Calculated properties

[GGA-PBE] Co2PdPtNi2 (space group P3m1): magnetic moment per atom = 0.9 μB per atom
[PET-MAD-S 1.6+D3(BJ) (machine-learned potential)] InGaAlAs3 (space group P3m1): E_form = -0.4 eV per atom